crystal, system, method, remark, distance of the departing oxygen atom from the attacked zinc atom [Å], distance from the molecule-derived O to the attacked Zn site [Å], distance between the attacking molecule's oxygen and the transferring hydrogen [Å], distance between the leaving O and the transferred H [Å]
amorphous Zn2SiO4, "reaction Zn-O + CH3OH → Zn-OCH3 + H-O of one molecule with one Zn-O bond, at one 1.94 Å bond picked for a low transition state, with the attacked Zn bonded to 4 O, and the leaving O to 1 Si and 2 Zn at angles of 91° and 164° to the bond, at the transition state", r²SCAN+rVV10, a learned potential made the glass; other bonds change too; the attacked bond doesn't fully break, 2.14, 2.39, 1.40, 1.08